First-principles data

Calculations on C3SiTaTi [P3m1, trigonal] with DFT-PBEsol yield an elastic stiffness coefficient c33 of 361.8 GPa, an elastic stiffness coefficient c44 of 29.23 GPa, a Poisson's ratio (Voigt–Reuss–Hill average) of 0.356, a longitudinal wave speed cL in a polycrystal of 6.538 km/s, a polycrystalline transverse sound velocity of 3.093 km/s and a Debye temperature from elastic wave velocities of 447.5 K.

Calculations on MgCdSTe [R3m] with DFT-r2SCAN yield an elastic stiffness coefficient c33 of 80.14 GPa, an elastic stiffness coefficient c44 of 13.20 GPa, a Poisson's ratio (Voigt–Reuss–Hill average) of 0.341, a longitudinal wave speed cL in a polycrystal of 3.990 km/s, a polycrystalline transverse sound velocity of 1.961 km/s and a Debye temperature from elastic wave velocities of 213.9 K.

With DFT-PBEsol, we obtain for CsF6TlZr [P312, trigonal] an elastic stiffness coefficient c33 of 12.40 GPa, an elastic stiffness coefficient c44 of 6.66 GPa, a Poisson's ratio (Voigt–Reuss–Hill average) of 0.345, a longitudinal wave speed cL in a polycrystal of 2.317 km/s, a polycrystalline transverse sound velocity of 1.127 km/s and a Debye temperature from elastic wave velocities of 131.2 K.

With DFT-r2SCAN, we obtain for NTaZr [P4/nmm, tetragonal] an elastic stiffness coefficient c33 of 270.5 GPa, an elastic stiffness coefficient c44 of 40.31 GPa, a Poisson's ratio (Voigt–Reuss–Hill average) of 0.350, a longitudinal wave speed cL in a polycrystal of 5.252 km/s, a polycrystalline transverse sound velocity of 2.522 km/s and a Debye temperature from elastic wave velocities of 343.7 K.